Calculated properties

LiYSeS [R3m] was studied in DFT-r2SCAN, where its atomic volume equals 22 Å3/atom.
Bi2ZnPdO6 [R3] was studied in DFT-r2SCAN, where its average QTAIM atomic volume of Bi equals 17.8 Å³, its average QTAIM atomic volume of Zn equals 8.6 Å³, its average QTAIM atomic volume of Pd equals 10.9 Å³ and its average QTAIM atomic volume of O equals 11.9 Å³.
Ni3MoO4(TeO3)2 [P2_12_12_1] was studied in r²SCAN+U, where its modulus of rigidity (G) equals 32.7 GPa, its E-modulus equals 81.7 GPa, its Poisson's ratio σ equals 0.25, its crystal density equals 5.11 g/cc, its B equals 52.2 GPa and its universal anisotropy index A^U equals 0.35.
Within DFT-r2SCAN, SrCaPtAu [Amm2] is found to have a perceptual lightness L* of 74, a CIE a* of -2, a b* (CIELAB color) of 2 and a C* of 3.
Within r²SCAN+SOC, BiAsSe3 [R3m] is found to have a VB spin splitting of 110 meV, a linear-in-k valence-band spin-splitting parameter of 1.4 eV Å, a spin splitting ΔCB of 110 meV and a spin-splitting parameter α of the conduction band of 1.9 eV Å.
Within DFT-r2SCAN, Ca2Ag3Al [P6_3/mmc] is found to have an average QTAIM atomic volume of Ca of 14.9 Å³, an average QTAIM atomic volume of Ag of 26.3 Å³ and an average QTAIM atomic volume of Al of 20.3 Å³.
LaAuZn3 [Cmcm] was studied in DFT-r2SCAN, where its number of electrons in occupied 5d states per La atom equals 2.6, its occupied La 5d band centre relative to EF equals -2.09 eV, its number of electrons in occupied 4f states per La atom equals 0.2, its occupied La 4f band centre relative to EF equals -1.58 eV, its number of electrons in occupied 5d states per Au atom equals 9.7 and its occupied Au 5d band centre relative to EF equals -4.83 eV.
Within r²SCAN+rVV10, Rb2TiSe3 [P-1] is found to have a Vzz(Ti) of 4.66 ×10²¹ V/m², an asymmetry parameter of the electric field gradient at Ti of 0.33, a magnitude of the Ti quadrupole coupling constant of 27.8 MHz and a highest Ti NQR frequency of 5.90 MHz.
Within r²SCAN+rVV10, Ga3Cl7 [Pna21] is found to have an elastic stiffness constant C11 of 19.2 GPa, an elastic stiffness constant C12 of 6.3 GPa, an elastic stiffness constant C13 of 8.2 GPa, an elastic stiffness constant C22 of 21.4 GPa, an elastic stiffness constant C23 of 11.9 GPa and an elastic stiffness constant C33 of 14.1 GPa.
Co2N [P-31m] was studied in DFT-HSE06, where its theoretical E_gap equals 0.0 eV.
Within DFT-r2SCAN, HfTiCo2Ir2Zn2 [P-4m2] is found to have a B0 of 185 GPa.
Within r²SCAN+rVV10, C9H8ClCoN3O3 [Cc] is found to have an energy separation between the spin-up and spin-down valence band maxima of 0.45 eV and a spin splitting between the conduction band edges of 0.26 eV.